Simulation summary

| Crystal | Case | Theory | Remark | Ligand uptake energy (negative = exothermic) [eV] |
|---|---|---|---|---|
| fluorinated α-Al2O3 (0001) surface with an F coverage of 15.3 nm⁻² | reaction AlH2* + F* + H2(g) → AlH3* + HF(g) at a top Al atom (originally bonded to 3 O and 3 F), surface unit cell of 1.37 nm² | r²SCAN+rVV10 | not checked against measurements | 2.20 |
| α-AlF3(01-12) plus one AlF3 unit | reaction AlCl2* + F* + SiCl4(g) → AlCl3* + SiFCl3(g) at the added Al atom (originally bonded to 5 F), surface unit cell of 1.92 nm² | r²SCAN+rVV10 | not checked against measurements; a state may be metastable | -0.02 |
| bare monoclinic HfO2(-111) | reaction Hf* + Hacac(g) → Hf(acac)* + H* (on O) at a top Hf atom (originally bonded to 6 O), 1.31 nm² cell | r²SCAN+rVV10 | not checked against measurements | -2.87 |